Task: estimate the transition-state theory on optB88-vdW//r2SCAN+rVV10 (no better than guessing on published processes) result for the initial uptake of (cyclopentadienyl)tris(dimethylamido)hafnium with no inhibitor on bare TiC(100) vs. amorphous SiO2 (4.1 OH nm⁻²) (10 Pa precursor partial pressure) (remark: r2SCAN+rVV10 missed its lab check on sticking probabilities; first steps on ideal surfaces, not a film's selectivity; one patch of a glass that a learned potential made; the limits are for a further step that takes 1 s or no time; the slab has a lower form; this approach missed its lab check on selectivity; uptake on TiC(100) is rough).
Answer: lower limit of log10 of the uptake rate on TiC(100) over that on SiO2 (150 °C) -3.8, lower limit of log10 of the uptake rate on TiC(100) over that on SiO2 (250 °C) -7.6, lower limit of log10 of the uptake rate on TiC(100) over that on SiO2 (350 °C) -10.2, upper limit of log10 of the uptake rate on TiC(100) over that on SiO2 (150 °C) 0.0, upper limit of log10 of the uptake rate on TiC(100) over that on SiO2 (250 °C) -0.7 and upper limit of log10 of the uptake rate on TiC(100) over that on SiO2 (350 °C) -2.1